Calculated properties

TASK predicts that a Si vacancy near the interface between SiO<sub>2</sub> and relaxed Si<sub>0.25</sub>Ge<sub>0.75</sub>(001) (layer: amorphous SiO<sub>2</sub>, distance from interface 1: 0.2 Å, bonded atoms: 2 O + 2 Si) (remark: one site in one model; the defect moves or rebonds away from this site; includes a wider rearrangement of the stack; not converged with the cell's size; the same calculation in HSE06 missed its lab check) has an effective correlation energy U (charge -1) of -0.55 eV.

r2SCAN with semicore states gives an O atom (bonded to 2 Ga and 1 Zn at 1.82 to 1.92 Å) in amorphous Ga-Zn-O with Ga:Zn = 1:1 (defect-free, melt-quenched sample 3) (remark: such values missed their lab check; a learned potential made the glass) a quadrupole coupling C_Q of ¹⁷O of 5.54 MHz.

CCSD(T)//ωB97X-D3(BJ) gives the gas-phase dissociative ionization e⁻ + Te(NMe2)2 → Te(NMe2) + NMe2⁺ (rearranged) + 2 e⁻ (remark: not checked against measurements) a thermochemical threshold energy at 0 K of 7.59 eV.

harmonic transition-state theory on rev-vdW-DF2 gives SiHF* → SiF* + H* on Co/Si-terminated CoSi<sub>2</sub>(110) (remark: this method missed its lab check on barriers) a log10 of the forward rate constant in s⁻¹ (200 °C) of 10.5, a log10 of the forward rate constant in s⁻¹ (300 °C) of 10.9, a log10 of the forward rate constant in s⁻¹ (400 °C) of 11.1 and a log10 of the backward rate constant in s⁻¹ (300 °C, per site at unit coverages) of 7.1.

transition-state theory on r2SCAN+rVV10 gives the etch step (*Si)(*SiH)SiBr2 + HBr(g) → (*SiH)SiBr3 + *SiH (HBr breaking the Si-Si back bond; once the site has reacted with 1 HBr) on (110) surface of silicon with every outermost atom terminated by a single hydrogen atom (1.25 nm² slab model) (remark: this method missed its lab check on barriers; a lower path may exist) a log10 of the rate of crossing the barrier in s⁻¹ (from the gas at 1 Torr, per free site, 25 °C) of -24.2, a log10 of the rate of crossing the barrier in s⁻¹ (from the gas at 1 Torr, per free site, 250 °C) of -12.8, a log10 of the rate of crossing the barrier in s⁻¹ (from the gas at 1 Torr, per free site, 600 °C) of -6.6, a log10 of the rate constant of crossing the barrier in s⁻¹ (from the adsorbed state, 25 °C) of -18.8, a log10 of the rate constant of crossing the barrier in s⁻¹ (from the adsorbed state, 250 °C) of -5.7 and a log10 of the rate constant of crossing the barrier in s⁻¹ (from the adsorbed state, 600 °C) of 1.2.

r2SCAN predicts that an O vacancy (charge +1; the missing O was bonded to 3 Ga and 1 Zn; nearest metals Ga at 1.7 Å, Ga at 1.9 Å, Ga at 2.3 Å, Zn at 2.4 Å and Ga at 3.1 Å) in amorphous Ga-Zn oxide (Ga:Zn = 1:2) (remark: not checked against measurements; a learned potential made the glass; this form is never the stable one in HSE06) has a standard deviation of the whole ESR pattern from In, Ga and H hyperfine splittings of 35.7 mT, a standard deviation of the whole ESR pattern from In, Ga and H hyperfine splittings (without the nucleus that adds most) of 16.2 mT and a participation ratio of the spin (as a share of a cell of about 160 atoms) of 0.072.

one-shot HSE06 on r2SCAN+rVV10 orbitals and geometries gives a freestanding ZrO<sub>2</sub> membrane with (101) faces and 8 cation layers, derived from the polar oIII polymorph (Pca2_1) (polar c axis, 3 O adsorbed as peroxide per 37 Å² cell on each surface) (remark: not checked against measurements; includes the effect of the field from its faces' net charge; the bare film is only metastable) an energy change from the bare film (per O added as a peroxide, taking up O2, negative if favorable) of 0.394 eV.

r2SCAN predicts that in-plane migration of the F interstitial along the Σ5 (210)[001] symmetric tilt boundary of CsCl-structure NiAl (remark: not checked against measurements) has a migration barrier (along [001]) of 0.13 eV, a migration barrier (along [1-20]) of 1.96 eV, a migration barrier in the easiest direction minus the bulk's of -0.21 eV and a migration barrier in the easiest direction minus the bulk's, plus the segregation energy of -2.25 eV.

LAK with a full core hole on r2SCAN geometries gives an O atom (neighbours In at 2.11 Å (which has 5 O), In at 2.13 Å (5 O), In at 2.32 Å (5 O), In at 2.33 Å (6 O)) in amorphous In-Zn-O with In:Zn = 2:1 (pristine structure from quench run 3, 1 eV line broadening, absolute energy scale set by the measured peak of ZnO) (remark: such values missed their lab check; a learned potential made the glass) an onset of the O K-edge absorption (where the cross-section reaches 0.25 Mb) of 531.54 eV, a centroid of the O K-edge absorption (over 528 to 548 eV) of 538.03 eV, a peak energy of the O K-edge absorption (1st of 2 peaks) of 533.3 eV and a peak energy of the O K-edge absorption (2nd of 2 peaks) of 541.9 eV.

ωB97X-D3(BJ) predicts that the product complex of the gas-phase protolysis Rh(EtCp)(chd) + CH3OH → Rh(CH3O)(chd) + EtCpH (singlet; EtCpH: 1-ethylcyclopentadiene, chd: 1,3-cyclohexadiene) has an entropy at 298 K and 1 bar relative to the separated reactants of -161.3 J/(mol K) and a total Hirshfeld charge on the first reactant's atoms of 0.29 e.

PBEsol predicts that the band of the bend of GeH bonded to Ge and two Si (2 modes per cell) at the reacting site before the step O-H* + MoO2Cl2 → O-MoO2Cl* + HCl on Si<sub>0.5</sub>Ge<sub>0.5</sub>(100) dimer row with OH on Si and H on Ge in every dimer, alternating side to side (A<sub>cell</sub> = 1.2 nm²) (remark: not checked against measurements; one random arrangement of the alloy; rough, from few k-points) has an infrared intensity (per cell, summed over both in-plane directions) of 820 km/mol.

r2SCAN on HSE06 geometries gives interstitial Rh in monoclinic HfO2 (P21/c) (charge +2, spin 1/2, about Ci symmetry, nucleus: Hf with 7 O at 2.04 to 2.24 Å, 7.03 Å from the atom with the most spin, mean of 2 alike) a net spin on the atom (in its Voronoi cell) of 0.000 electrons.

RPBE on r2SCAN geometries gives the La<sub>Ni</sub> defect in Al<sub>3</sub>Ni<sub>2</sub> (P-3m1, no. 164) (remark: not checked against measurements) a solution energy (against bulk La and bulk Ni) of 2.72 eV.

harmonic transition-state theory on RPBE//rev-vdW-DF2 gives Ta(NH)I<sub>3</sub>(a) + H(a) → Ta(NH)I<sub>2</sub>(a) + HI(a) on an ε-TaN(10-11) slab terminated by N atoms (remark: a pose with a barely broken bond is lower; the barrier may be far too high, as the path may not begin at the reactant's lowest pose) a log10 of the forward rate constant in s⁻¹ (200 °C, per site at unit coverages) of -16.1, a log10 of the forward rate constant in s⁻¹ (300 °C, per site at unit coverages) of -11.0 and a log10 of the forward rate constant in s⁻¹ (400 °C, per site at unit coverages) of -7.4.

rev-vdW-DF2 gives an ordered monolayer of the sulfonic acid C6H6O3S (R-SO3H → RSO3* + ½ H2, R = phenyl) on bare Cu(100) (3.94 molecules per nm², 2 per cell) (remark: this kind of calculation missed its lab check; such changes were mostly too negative) a change in work function on coating of -2.00 eV.

PBEsol predicts that layered hexagonal (held flat) AlN with Hf on 2.08% of the cation sites and C on 2.08% of the anion sites (stress-free, one quasi-random Al47HfCN47 cell) (remark: not checked against measurements) has a lattice constant a of 3.312 Å and a lattice constant c of 4.167 Å.

PBEsol on HSE06 geometries gives the Re<sub>Ti</sub> defect in antiferrodistortive O<sub>3</sub>SrTi (charge 0, spin 3/2, about C4h symmetry, nucleus: O with 2 Ti at 1.93 to 1.98 Å and 3 Sr at 2.75 to 2.76 Å, 4.38 Å from the atom with the most spin, mean of 24 alike) (remark: some of the distortion may be the host's own) an isotropic ¹⁷O hyperfine coupling a of 0.07 MHz, an axial ¹⁷O hyperfine coupling b (A∥ = a + 2b) of -0.21 MHz, a quadrupole coupling eQVzz/h of ¹⁷O of -0.52 MHz and a net spin on the atom (in its Voronoi cell) of 0.004 electrons.

HSE06 gives Na<sub>Mg</sub>–B<sub>Mg</sub> in MgO (lowest formation energy configuration for each q) (remark: the supercell may bias an open shell's anisotropy; not checked against measurements) a change in formation energy at a hydrostatic volume change of -1.5% (charge +1, Fermi level at the valence band top) of 138 meV, a change in formation energy at a hydrostatic volume change of +1.5% (charge +1, Fermi level at the valence band top) of -144 meV, a change in formation energy at -2% biaxial strain in the (001) plane in the most favourable orientation (charge +1, Fermi level at the valence band top) of 244 meV, a change in formation energy at +2% biaxial strain in the (001) plane in the most favourable orientation (charge +1, Fermi level at the valence band top) of -313 meV, a change in formation energy at -1% strain under uniaxial stress along [110] in the most favourable orientation (charge +1, Fermi level at the valence band top) of 51 meV and a change in formation energy at +1% strain under uniaxial stress along [110] in the most favourable orientation (charge +1, Fermi level at the valence band top) of -52 meV.

ωB97X-D3(BJ) gives the transition state of the gas-phase ligand exchange Ir(EtCp)(CO)2 + AlH3 → IrH(CO)2 + AlH2(EtCp) (singlet path, step 1 of 2) a Ir-C distance (bond that the reaction breaks) of 2.15 Å, a Ir-C Mayer bond order (bond that the reaction breaks) of 1.63, a Al-H distance (bond that the reaction breaks) of 1.61 Å, a Al-H Mayer bond order (bond that the reaction breaks) of 0.84, a Ir-H distance (bond that the reaction forms) of 2.33 Å and a Ir-H Mayer bond order (bond that the reaction forms) of 0.08.

LAK on r2SCAN geometries gives a Zn atom (bonded to 4 O; 3.76 Å from the defect) at an O vacancy with one H 2.1 Å away (charge -1; as H on metal; the missing O was bonded to 3 Ga; the metals nearest to the vacant site are Ga at 1.5 Å, Ga at 1.7 Å, Ga at 2.5 Å, Ga at 3.5 Å and Zn at 3.5 Å) in amorphous Ga-Zn-O with Ga:Zn = 5:1 (remark: such values missed their lab check; a learned potential made the glass; metals trap two of the electrons) a quadrupole coupling C_Q of ⁶⁷Zn of 28.8 MHz.

ωB97M-V/SMD//B3LYP-D4 with no outer waters gives aqueous [WO(C2HO4)(C2O4)2(H2O)]⁻ (pentagonal bipyramidal, singlet, ligand bound by 5 carboxyl O, protonated at carboxyl O; ligand, in any protonation state: oxalate) an intrinsic atomic orbital charge on W of 2.14 e, a mean intrinsic atomic orbital charge per C2O4 ligand of -1.11 e, an intrinsic atomic orbital charge on the C2HO4 ligand of -0.69 e, an intrinsic atomic orbital charge on the oxo ligand of -0.49 e, an intrinsic atomic orbital charge on the water ligand of 0.27 e and an intrinsic atomic orbital charge on the most positive H of 0.457 e.

r2SCAN with semicore states predicts that an O atom (bonded to 1 In and 3 Zn at 1.92 to 2.18 Å) in amorphous In-Ga-Zn oxide (In:Ga:Zn = 5:1:6) (defect-free, quenched sample 6) (remark: such values missed their lab check; a learned potential made the glass) has a quadrupole coupling C_Q of ¹⁷O of -1.73 MHz.

r2SCAN predicts that an In atom (bonded to 5 O; 2.87 Å from the defect) at an O vacancy holding two H (charge 0; as two H on metals; the missing O was bonded to 3 In and 1 Zn; nearest metals Zn at 2.3 Å, In at 2.3 Å, In at 2.4 Å, In at 2.5 Å and In at 3.0 Å) in non-crystalline In–Ga–Zn oxide with [In]:[Ga]:[Zn] = 1:3:6 (remark: not checked against measurements; a learned potential made the glass; with the core hole its sign may differ) has an initial-state In 1s binding-energy shift (relative to its element's mean in the defect-free film) of 0.04 eV and an initial-state In 1s binding-energy shift (relative to the same atom without the defect) of 0.11 eV.

rev-vdW-DF2//r2SCAN+rVV10 predicts that the etch step (*Ge)3Ge(NH2) + H2O(g) → (*Ge)2Ge(NH2)(OH) + *GeH (H2O breaking the Ge-Ge back bond) on (111) surface of germanium with every outermost atom terminated by a single hydrogen atom (1.25 nm² slab model) (remark: r2SCAN+rVV10 missed its lab check on barriers) has an activation barrier (from the adsorbed state) of 2.09 eV, a transition-state energy (relative to the separated reactants) of 1.77 eV and a reverse barrier of 0.98 eV.